crystal & space group & case & theory & N(E) within ~0.2 eV of E$_{F}$ [states/eV per atom] & spin polarisation of the electronic states near the Fermi level [%] & maximum site-projected spin moment [μB] \\
\hline
BaCo$_{2}$Sb$_{2}$ & I4/mmm & same cell size and shape as BaRh$_{2}$Sb$_{2}$ & DFT-r2SCAN & 0.675 & 10.24 & 0.839 \\